Simulation summary

bare Ru(0001), reaction C5H9O2* + H2O → tBuCOOH + OH* at a full inhibitor layer of pivalic acid (bound by tBuCOOH → C5H9O2* + ½ H2; 3.8 per nm²), 1.57 nm² cell; RPBE//r²SCAN+rVV10 (remark: r2SCAN+rVV10 missed its lab check on layers' densities and losses); surface reaction barrier starting from the adsorbed state 0.72 eV; energy of the transition state with respect to the separated reactants 0.52 eV; adsorbed-product state energy with respect to the isolated reactants 0.47 eV; ΔE_rxn (separated reactants → separated products) -1.03 eV; overall energy change from isolated reactants to isolated products (with annealing of the surface) -1.22 eV; E_des of the gaseous product -1.50 eV
bare tungsten(110), reaction [C4H9S]* + AlMe2(OiPr) → Me* + [C4H9S]AlMe(OiPr) (AlMe2(OiPr) = isopropoxodimethylaluminium) at a full inhibitor layer of butanethiol (bound by BuSH → C4H9S* + ½ H2; 6.1 per nm²), in-plane cell area 1.48 nm², pressure of the gas 10 Pa; transition-state theory on optB88-vdW//r²SCAN+rVV10 (remark: not checked against measurements; an inhibitor lifts off the surface, over an unknown barrier; from a constrained structure, not a true saddle; with estimated vibrations); log k (base 10, k in s⁻¹) for the surface reaction from the adsorbed state at 250 °C -22.9